[r2SCAN ΔSCF on r2SCAN+rVV10 geometries] adsorbate-free Cu (111) facet, surface Cu atom (bonded to 9 Cu, and to C of the adsorbate; level with the adsorbate-free surface's top heavy atom) beside the adsorbed product of the step C5H5* → C5H4* + H* (earlier: Cp is adsorbed alone), surface coverage 1.14 nm⁻² (remark: its lab check passed, but had no case like this; the product may have lower forms): Cu 2p3/2 binding energy (referenced to the Fermi level, calibrated to one measured line) = 932.81 eV, Cu 2p3/2 CLS relative to the substrate component = 0.00 eV, initial-state part of BE(Cu 2p3/2) − BE(substrate Cu 2p3/2) = -0.02 eV, Cu 2p3/2 XPS shift due to final-state effects, measured from the substrate's own peak = 0.02 eV